{"compound": "Ba2Pb3SrB2N6", "space_group": "#107", "method": "PET-MAD-S 1.6 (machine-learned potential)", "E_form [eV/atom]": -0.53}
{"compound": "HfNbCrN3", "space_group": "C2/m", "method": "MS1", "remark": "not the ground state; doubtful: it includes the strain energy of another functional's geometry", "E_form [eV/atom]": -1.09}
{"compound": "Ta2V4RhNi", "space_group": "Pm", "method": "PET-OMat-S (machine-learned potential)", "E_form [eV/atom]": -0.18}
{"compound": "ZnCd4Se2Te3", "space_group": "#44", "method": "r²SCAN", "E_form [eV/atom]": -0.63}
{"compound": "TiNbZrGe2", "space_group": "#65", "method": "SevenNet-0 (machine-learned potential)", "E_form [eV/atom]": -0.67}
{"compound": "V5Ge", "space_group": "#65", "method": "MACE-MPA-0 (machine-learned potential)", "E_form [eV/atom]": -0.18}
{"compound": "Ni3PtGe2", "space_group": "#99", "method": "LDA", "remark": "doubtful: it includes the strain energy of another functional's geometry", "E_form [eV/atom]": -0.36}
{"compound": "SrScPd2Al", "space_group": "I-4m2", "method": "GGA-PBEsol", "E_form [eV/atom]": -0.70}